Relaxed structures from a DFT study of the aqueous cleavage of the Hf-O bond of Hf(OH)3-OHf(OH)3 (a cluster model of HfO2) by two HF; 3 further explicit waters, its parts already together

They can include metastable forms and fragments. Learned potentials proposed many of the starting structures.

An intermediate (2 F, 14 H, 2 Hf and 10 O atoms, singlet), relaxed in B3LYP-D4 in a continuum of water:
28
pbc="F F F"
O -1.762 -3.255 0.174
Hf -1.468 -1.354 -0.466
O -0.047 -2.006 -2.14
O 0.694 1.954 -0.085
O 0.3 -0.97 0.454
Hf 1.255 0.51 1.277
O -0.663 0.886 2.405
O 1.99 2.417 2.41
O -1.115 0.711 -1.479
F 1.968 -0.281 2.989
F 3.011 0.169 0.323
O -2.952 -1.453 -1.861
O -2.471 -0.345 1.041
O 2.47 -1.095 -2.08
H -0.9 1.794 2.649
H -0.362 -1.963 -3.055
H 0.666 2.911 0.038
H -3.126 -0.973 -2.68
H 2.146 3.265 1.965
H -0.459 1.302 -0.986
H 0.886 -1.645 -2.131
H 2.685 -0.633 -1.241
H 2.639 -0.44 -2.775
H -1.906 1.245 -1.65
H 2.593 2.38 3.169
H -3.35 0.036 0.918
H -1.258 -3.643 0.902
H -1.463 0.475 1.918

An intermediate (2 F, 14 H, 2 Hf and 10 O atoms, singlet), relaxed in B3LYP-D4 in a continuum of water:
28
pbc="F F F"
O 2.337 0.27 -1.441
Hf 0.166 0.777 -1.05
O -1.894 0.813 -1.027
O -0.084 -1.466 -1.327
O 0.431 0.458 0.87
Hf -0.325 -0.775 2.265
O 1.353 -1.316 3.233
O -0.487 -2.426 1.045
O -2.343 -0.125 1.374
F -1.544 -1.373 3.774
F 2.524 -0.033 -3.88
O 0.181 0.563 -3.333
O 0.495 2.746 -1.187
O -0.523 1.197 3.479
H 2.701 -0.473 -0.934
H -2.37 1.629 -1.242
H -0.732 -1.787 -1.973
H -3.106 -0.721 1.423
H 1.111 0.331 -3.702
H -2.294 0.236 0.431
H 2.546 0.099 -2.438
H 2.253 -1.159 2.92
H 0.097 1.914 3.269
H -0.145 1.328 -3.832
H -0.006 -3.24 1.251
H 0.502 3.316 -1.967
H -0.262 -1.944 -0.447
H -0.583 1.161 4.447

An intermediate (2 F, 14 H, 2 Hf and 10 O atoms, singlet), relaxed in B3LYP-D4 in a continuum of water:
28
pbc="F F F"
O -1.872 -1.328 2.993
Hf -0.314 -1.21 1.723
O -1.228 -2.404 0.069
O 0.843 0.264 2.851
O -0.902 0.335 0.583
Hf -0.688 0.978 -1.254
O 1.268 0.368 -1.584
O 0.369 2.83 -0.449
O -1.503 -0.786 -1.954
F -2.27 2.213 -1.43
F 1.552 2.269 1.677
O 0.564 -2.882 2.478
O 1.583 -1.24 0.41
O -0.416 1.809 -3.424
H -2.601 -0.694 3.005
H -1.351 -1.881 -0.796
H 1.559 -0.034 3.433
H 1.328 -3.421 2.237
H -0.179 3.613 -0.286
H -1.429 -1.084 -2.871
H -1.16 2.135 -3.956
H 0.217 1.412 -4.043
H -0.871 -3.277 -0.153
H 1.562 -0.636 -0.406
H 1.164 1.136 2.348
H 1.921 -2.102 0.125
H 0.865 2.631 0.428
H 1.989 0.987 -1.757

An intermediate (2 F, 14 H, 2 Hf and 10 O atoms, singlet), relaxed in B3LYP-D4 in a continuum of water:
28
pbc="F F F"
O 2.568 -0.579 0.754
Hf 1.517 1.368 0.471
O 3.104 2.17 -0.526
O 1.11 0.486 -1.622
O -0.074 0.31 1.097
Hf -1.024 -1.334 0.623
O -0.805 -1.234 -1.439
O -2.223 -3.257 0.057
O -2.873 -0.082 0.174
F -2.192 2.178 -0.637
F -1.969 -1.755 2.352
O 0.08 2.893 -0.156
O 1.996 2.194 2.241
O 0.722 -2.404 0.893
H 1.94 -1.382 0.788
H 3.438 2.043 -1.423
H 0.328 -0.16 -1.671
H 0.342 3.579 -0.787
H -2.921 -3.643 0.609
H -0.909 2.593 -0.376
H -1.55 -1.152 -2.05
H 1.033 1.099 -2.368
H -3.516 0.035 0.89
H -2.626 0.858 -0.159
H 0.858 -3.3 0.555
H 2.749 2.783 2.381
H 3.323 -0.81 0.191
H -2.425 -3.497 -0.862
